* CaCuPdZn [R3m]: DFT (PBEsol) ΔEf -0.37 eV atom⁻¹
* Ge₂Ni₂Si₂TiV [Fmmm]: N12 (remark: doubtful: it includes the strain energy of another functional's geometry) ΔEf -0.53 eV atom⁻¹